DFT results

Q: What does AM05 give for RhIn2 in P4/mmm (in the CoIn2 lattice)?
A: The density of states within about 0.2 eV of the Fermi level is 0.430 states/eV per atom and the mean Fermi velocity is 8.104 10⁵ m/s.

Q: What does LDA give for AlB2-type ZrB2 in P6/mmm?
A: The density of states within about 0.2 eV of the Fermi level is 0.102 states/eV per atom.